DFT results

[HSE06 on r²SCAN geometries] amorphous Ga2O3 (a-Ga2O3), O atom (bonded to 3 Ga; 2.85 Å from the defect) at interstitial H (charge -1; as a hydroxyl; nearest metals Ga at 2.4 Å, Ga at 2.6 Å, Ga at 2.6 Å, Ga at 2.7 Å and Ga at 2.8 Å) (remark: such values missed their lab check; a learned potential made the glass; metals trap two of the electrons; includes a lasting rearrangement of the glass): C_Q (e²qQ/h) of ¹⁷O = 5.19 MHz
[LAK on r²SCAN geometries] amorphous InGaZnO_x (In/Ga/Zn molar ratio 2/3/1), O atom (neighbours Ga at 1.92 Å (which has 4 O), Ga at 1.99 Å (5 O), In at 2.29 Å (5 O), In at 2.49 Å (5 O); 2.53 Å from the defect) at an O vacancy (charge +2; the missing O was bonded to 2 In and 2 Ga; nearest metals Ga at 2.1 Å, In at 2.3 Å, Ga at 2.4 Å, In at 2.7 Å and Ga at 3.3 Å) (remark: such values missed their lab check; a learned potential made the glass): C_Q (e²qQ/h) of ¹⁷O = -2.53 MHz, asymmetry parameter of the nuclear quadrupole interaction = 0.37
[HSE06 on r²SCAN geometries] amorphous InGaZnO_x (In/Ga/Zn molar ratio 2/1/1), O atom (bonded to 1 In, 2 Ga and 1 Zn; to 2 Ga and 1 Zn without the defect; 3.09 Å from the defect) at interstitial H (charge +1; as a hydroxyl; nearest metals Ga at 2.4 Å, Ga at 2.6 Å, Ga at 2.8 Å, In at 3.1 Å and Zn at 3.1 Å) (remark: such values missed their lab check; a learned potential made the glass): C_Q (e²qQ/h) of ¹⁷O = -3.90 MHz
[r2SCAN] amorphous gallium zinc oxide with an atomic Ga:Zn ratio of 2:1, O atom (bonded to 1 Ga and 3 Zn at 1.81 to 2.46 Å), defect-free, quenched sample 7 (remark: such values missed their lab check; a learned potential made the glass): C_Q (e²qQ/h) of ¹⁷O = 3.76 MHz, asymmetry parameter of the nuclear quadrupole interaction = 0.27
[LAK on r²SCAN geometries] amorphous indium gallium oxide with an atomic In:Ga ratio of 1:5, O atom (bonded to 1 In and 2 Ga; 3.67 Å from the defect) at interstitial H (charge -1; as a hydroxyl; nearest metals Ga at 2.3 Å, Ga at 2.7 Å, Ga at 2.7 Å, Ga at 2.7 Å and In at 2.8 Å) (remark: such values missed their lab check; a learned potential made the glass; metals trap two of the electrons, and in HSE06 such forms are almost never as stable as charge +1; includes a lasting rearrangement of the glass): C_Q (e²qQ/h) of ¹⁷O = 4.06 MHz
[r2SCAN] amorphous InGaZnO_x (In/Ga/Zn molar ratio 1/4/1), O atom (bonded to 2 In and 2 Zn at 1.96 to 2.26 Å), defect-free, quenched sample 8 (remark: such values missed their lab check; a learned potential made the glass; the sign means little, as η is near 1): C_Q (e²qQ/h) of ¹⁷O = 1.93 MHz, asymmetry parameter of the nuclear quadrupole interaction = 0.93
[HSE06 on r²SCAN geometries] amorphous indium gallium oxide with an atomic In:Ga ratio of 1:2, O atom (bonded to 1 In and 2 Ga at 1.83 to 2.20 Å), defect-free, quenched sample 5 (remark: such values missed their lab check; a learned potential made the glass): C_Q (e²qQ/h) of ¹⁷O = 3.60 MHz
[LAK on r²SCAN geometries] low-density amorphous InGaZnO4 (5.24 g/cm³), O atom (bonded to 1 In, 1 Ga and 2 Zn; 3.76 Å from the defect) at an O vacancy holding one H (charge -1; as H on metal; the missing O was bonded to 1 In, 1 Ga and 1 Zn; nearest metals Ga at 1.5 Å, Zn at 1.7 Å, In at 2.3 Å, Zn at 3.0 Å and Zn at 3.3 Å) (remark: such values missed their lab check; a learned potential made the glass; it may ionize in a larger cell; metals trap two of the electrons, and in HSE06 such forms are almost never as stable as charge +1): C_Q (e²qQ/h) of ¹⁷O = -2.94 MHz
[r2SCAN] amorphous gallium zinc oxide with an atomic Ga:Zn ratio of 1:5, O atom (bonded to 1 Ga and 3 Zn at 1.83 to 2.14 Å), defect-free, quenched sample 7 (remark: such values missed their lab check; a learned potential made the glass): C_Q (e²qQ/h) of ¹⁷O = 2.45 MHz, asymmetry parameter of the nuclear quadrupole interaction = 0.40
[LAK on r²SCAN geometries] amorphous Ga-Zn oxide (Ga:Zn = 1:1), O atom (bonded to 2 Ga and 2 Zn; 3.37 Å from the defect) at an O vacancy (charge +2; the missing O was bonded to 1 Ga and 3 Zn; nearest metals Ga at 2.2 Å, Zn at 2.7 Å, Zn at 2.8 Å, Zn at 2.8 Å and Zn at 3.1 Å) (remark: such values missed their lab check; a learned potential made the glass; includes a lasting rearrangement of the glass): C_Q (e²qQ/h) of ¹⁷O = -1.73 MHz
[HSE06 on r²SCAN geometries] amorphous indium zinc oxide with an atomic In:Zn ratio of 5:1, O atom (bonded to 3 In; 2.73 Å from the defect) at two interstitial H from a split H2 (charge 0; as one H on metal and a hydroxyl; the metals nearest to either H are In at 1.8 Å, Zn at 2.3 Å, In at 2.6 Å, In at 2.8 Å and In at 3.2 Å) (remark: such values missed their lab check; a learned potential made the glass): C_Q (e²qQ/h) of ¹⁷O = 3.29 MHz
[HSE06 on r²SCAN geometries] amorphous InGaZnO_x (In/Ga/Zn molar ratio 1/3/6), O atom (bonded to 2 Ga and 1 Zn; 2.94 Å from the defect) at an O vacancy with one H 2.3 Å away (charge -1; as H on metal; the missing O was bonded to 1 Ga and 3 Zn; the metals nearest to the vacant site are Ga at 1.5 Å, Zn at 1.7 Å, Zn at 1.7 Å, Zn at 2.6 Å and In at 3.4 Å) (remark: such values missed their lab check; a learned potential made the glass; metals trap two of the electrons, and in HSE06 such forms are almost never as stable as charge +1): C_Q (e²qQ/h) of ¹⁷O = 4.68 MHz
[r2SCAN] amorphous gallium zinc oxide with an atomic Ga:Zn ratio of 5:1, O atom (bonded to 2 Ga and 1 Zn; 3.78 Å from the defect) at interstitial H (charge -1; as a hydroxyl; nearest metals Ga at 2.5 Å, Ga at 2.5 Å, Ga at 2.5 Å, Zn at 2.6 Å and Ga at 3.2 Å) (remark: such values missed their lab check; a learned potential made the glass; metals trap two of the electrons; the sign means little, as η is near 1): C_Q (e²qQ/h) of ¹⁷O = -4.39 MHz, asymmetry parameter of the nuclear quadrupole interaction = 0.95
[HSE06 on r²SCAN geometries] amorphous In-Ga-Zn oxide (In:Ga:Zn = 1:2:1), O atom (bonded to 3 Ga; 2.51 Å from the defect) at an O vacancy with one H 3.3 Å away (charge -1; as H on metal; the missing O was bonded to 2 Ga and 1 Zn; the metals nearest to the vacant site are In at 1.5 Å, Ga at 1.8 Å, Zn at 2.1 Å, In at 3.2 Å and Ga at 3.3 Å) (remark: such values missed their lab check; a learned potential made the glass; metals trap two of the electrons, and in HSE06 such forms are almost never as stable as charge +1): C_Q (e²qQ/h) of ¹⁷O = 5.94 MHz
[HSE06 on r²SCAN geometries] amorphous In2O3 (a-In2O3), O atom (bonded to 3 In at 2.12 to 2.16 Å), defect-free, quenched sample 7 (remark: such values missed their lab check; a learned potential made the glass): C_Q (e²qQ/h) of ¹⁷O = 4.14 MHz
[r2SCAN] amorphous In-Ga-Zn oxide (In:Ga:Zn = 1:3:2), O atom (bonded to 1 In and 3 Zn at 1.94 to 2.17 Å), defect-free, quenched sample 8 (remark: such values missed their lab check; a learned potential made the glass): C_Q (e²qQ/h) of ¹⁷O = -2.66 MHz, asymmetry parameter of the nuclear quadrupole interaction = 0.49